First-principles data

When an O vacancy occupied by a single H atom in amorphous In-Ga-Zn-O (In:Ga:Zn = 4:2:3) (mean of the values at the individual sites) is calculated with HSE (remark: a learned potential made the glass; not checked against measurements), the energy change per H on filling the vacancy from H2 gas (negative if energy is released), charge state 0 when empty and +1 when filled, EF = EC is -0.42 eV and the energy change per H on filling the vacancy from H2 gas (negative if energy is released), charge state +2 when empty and +1 when filled, EF = EC is -0.44 eV.

We ran HSE on an O vacancy occupied by two H in amorphous In-Ga-Zn oxide with In:Ga:Zn = 4:1:1 (mean of the values at the individual sites) (remark: a learned potential made the glass; not checked against measurements) and found that its energy change per H on filling the vacancy from H2 gas (negative if energy is released), charge state +2 when empty and 0 when filled, EF = EC is 0.64 eV.

We ran HSE06 (relaxed in HSE06) on an O vacancy holding two H in amorphous Ga-Zn oxide (Ga:Zn = 5:1) (mean over sites) (remark: a learned potential made the glass; not checked against measurements) and found that its energy change per H on filling the vacancy from H2 gas (negative if energy is released), charge state 0 when empty and 0 when filled, EF = EC is 0.25 eV and its energy change per H on filling the vacancy from H2 gas (negative if energy is released), charge state +2 when empty and 0 when filled, EF = EC is -0.38 eV.